Calculated properties

With r2SCAN+rVV10, we obtain for RbBaCuCl4 (space group P21/m) a formation energy from the elements of -2.1 eV per atom. Calculations on rhombohedral Ca₁₃F₄₃In₆ (space group R3, no. 146) with r²SCAN yield a volume per atom of 12 A^3/atom. With r²SCAN, we obtain for tetragonal B₂N₃Ni₂Sc₃ (space group I4/mmm, no. 139) an unscreened Drude plasma energy of 3.95 eV, a minimum unscreened plasma energy over polarizations of 2.82 eV, a lowest plasmon frequency of 11.63 eV, a solar absorptance α_s (opaque) of 58 %, a visible transmittance T_vis at a film thickness of 10 nm of 46 % and a hyperbolic spectral bandwidth Δ(ħω) of 0.00 eV. With r²SCAN, we obtain for Y4IrAg (space group F-43m) an incompressibility of 64 GPa. With r²SCAN, we obtain for tetragonal Mo₄RuV₅ (space group P4/mmm, no. 123) a plasma energy of 5.84 eV, a v_F,rms of 5.80 ×10⁵ m/s, a ρ·λ of 9.13 ×10⁻¹⁶ Ω m², a min. plasma freq. of 4.92 eV, a largest principal plasma frequency of 6.25 eV and a ρ_0λ along the best axis of 8.09 ×10⁻¹⁶ Ω m². With r2SCAN+U, we obtain for cubic F₆K₂MnZn (space group Fm3̄m, no. 225) an antiferromagnetic transition temperature of 2.0 K, a magnetic ordering temperature in the mean-field approximation of 5.5 K, a Curie–Weiss temperature of -16 K, an energy width of the spin-wave spectrum of 1.1 meV, a maximum spin-wave velocity of 0.69 km s⁻¹ and a magnon velocity (minimum) of 0.11 km s⁻¹. Calculations on orthorhombic Ga₅Rh₂Sc₅ (space group Immm, no. 71) with r²SCAN yield a real part of the dielectric constant at a wavelength of 633 nm of 3.7 and an imaginary part of the relative permittivity at 633 nm of 19. Calculations on YMgZn5 (space group Pnma) with r²SCAN yield a formation energy from the elements of -0.3 eV per atom.